Task: estimate the DFT-PBE result for AgAuAs2O6 (C2/c).
Answer: highest phonon frequency at q = 0 for the cell used in the calculation 918.2 1/cm